[HSE06] orthorhombic-I HfO2 [Pbca], (121) slab, top layer O, then 4 O, from the bulk band edges: E_vac − E_CBM = 2.32 eV [expt.: HfO2 (phase not stated): electron affinity 2.5 eV]
[r²SCAN] tetragonal Ca2Al(SO4)2ClF2·4H2O [I4/m], (100) slab, top layer O, then O2H2, from the bulk band edges: E_vac − E_CBM = 1.60 eV
[r²SCAN+rVV10] V2O5 [C2/m], (001) surface, ending in O over V, from the bulk band edges: E_vac − E_CBM = 6.84 eV [expt.: V2O5 (Pmmn): electron affinity 6.46 eV]
[r²SCAN] monoclinic Al2Ca3P4 [C2/c], (110) slab, top layer Ca, then P, from the bulk band edges: E_vac − E_CBM = 2.04 eV
[HSE06] orthorhombic PdMg2O4 [Cmmm], (010) slab, top layer O, then 2 Mg, from the bulk band edges: E_vac − E_CBM = 3.37 eV
[HSE06] orthorhombic AgCsBr2 [Cmcm], (021) slab, top layer Cs, then Br, from the bulk band edges: E_vac − E_CBM = 2.59 eV
[HSE06] rhombohedral Sr6CaSnB6O18 [R-3], (10-11) slab, top layer Sr, then 2 O, from the bulk band edges: E_vac − E_CBM = -0.14 eV
[HSE06] tetragonal VTaO5 [P4/n], (101) slab, top layer O, then a half-occupied layer of O and O, from the bulk band edges: E_vac − E_CBM = 6.25 eV
[HSE06] β-Ca2SiO4 [P21/c], (10-1) surface, ending in 2 O over O, from the bulk band edges: E_vac − E_CBM = 0.27 eV
[HSE06] orthorhombic ZnMgS2 [Pna2_1], (110) slab, top layer ZnS, then ZnS, from the bulk band edges: E_vac − E_CBM = 3.21 eV
[HSE06] tetragonal SiS2, (112) slab, top layer a half-occupied layer of S, then S and Si, from the bulk band edges: E_vac − E_CBM = 3.31 eV
[HSE06] Ba5SiO4Br6 [C2/c], (12-1) surface, ending in Si over BaOBr2, from the bulk band edges: E_vac − E_CBM = 0.45 eV
[r²SCAN] rhombohedral Ba3B2O6 [R-3c], (0001) slab, top layer BO3, then 3 Ba, from the bulk band edges: E_vac − E_CBM = -0.56 eV
[HSE06] orthorhombic PdSrO3 [C222_1], (111) slab, top layer SrO2, then Pd, from the bulk band edges: E_vac − E_CBM = 3.83 eV
[HSE06] triclinic ReLiO4 [P-1], (010) slab, top layer O, then LiReO (out of Li2ReO2), a half-occupied layer of O and LiO4, from the bulk band edges: E_vac − E_CBM = 3.41 eV
[HSE06] tetragonal SrCu2B2O6 [I-42m], (001) slab, top layer a half-occupied layer of Sr, then CuO, from the bulk band edges: E_vac − E_CBM = 0.46 eV